Calculated properties

1. wurtzite ZnS in P63mc: GW (G0W0@PBE) computed lowest direct bandgap 3.376 eV [experiment: band gap = 3.91 eV (2H, 2 K, gap at Gamma)]
2. SrTiH4 in R-3m, at p = 2 GPa: r2SCAN length of lattice vector a 3.480 angstrom, length of lattice vector c 17.87 angstrom, D_calc 3.710 g/cc, mean distance to the closest neighbouring atom 1.995 angstrom, distance from hydrogen to the closest atom in its first coordination shell 1.852 angstrom, maximum first-shell bond length around hydrogen 2.538 angstrom
3. Fe5Co6In in Immm: HSE06 magnetic moment per atom 2.08 μ_B/atom
4. NaYIn2Br6 in R3: r2SCAN C33 16.35 GPa, C44 7.19 GPa, Poisson's ratio (Hill) 0.351, longitudinal acoustic velocity (polycrystalline average) 2.394 km/s, polycrystalline transverse sound velocity 1.148 km/s, Debye temperature ΘD from the average sound velocity 118.1 K
5. CdIrSn2 in Cmcm: PBEsol mean atomic volume 20.5 Å³ per atom
6. Cu2PbTe3 in Imm2, at p = 2 GPa: r²SCAN+rVV10+SOC computed band gap 0.00 eV
7. CeNiSi in P6_3/mmc: PET-OMat-S (machine-learned potential) enthalpy of formation -0.73 eV per atom
8. V3B4 in Immm, -3% uniaxial strain along [001]: EV93 near-Fermi-level density of states (DOS, window half-width ≈ 0.2 eV) 0.404 states/eV per atom
9. La3Al15Ge5O37 in Cc: MACE-MPA-0 (machine-learned potential) compression modulus 120 GPa
10. LaFCl2 in P6_3/mmc, (0001) plane strained biaxially by +1.6%: HSE12s computed lowest direct bandgap 6.079 eV
11. LuAg2 in P6/mmm: PET-MAD-S 1.6 (machine-learned potential) C44 17.78 GPa, Poisson's ratio (Hill) 0.369, longitudinal acoustic velocity (polycrystalline average) 3.207 km/s, polycrystalline transverse sound velocity 1.462 km/s, Debye temperature ΘD from the average sound velocity 178.9 K
12. Cu3W13 in Amm2: PET-MAD-S 1.6 (machine-learned potential) compression modulus 240 GPa
13. ZnAl2HfN4 in I-42m: optPBE-vdW compression modulus 167 GPa
14. Au2NiSn in R3m, [1-100], [0001] shear strain component = +1.8%: HSE06 near-Fermi-level density of states (DOS, window half-width ≈ 0.2 eV) 0.379 states/eV per atom, average band velocity magnitude at EF 8.656 10⁵ m/s, strain energy Es 0.135 meV/atom, τ 0.175 GPa
15. Ge4SSe3 in Cmmm: PET-OMat-S (machine-learned potential) enthalpy of formation -0.20 eV per atom
16. Cu3Se2 in R32, at 16 GPa: r2SCAN near-Fermi-level density of states (DOS, window half-width ≈ 0.2 eV) 0.746 states/eV per atom